crystal	space group	theory	result
rhombohedral AlMg3CaNa3F14	R-3m	r2SCAN	electron effective mass 0.57 mₑ
orthorhombic CoLiCs2O4	Fddd	r²SCAN+U	mean atomic volume 19.7 Å³ per atom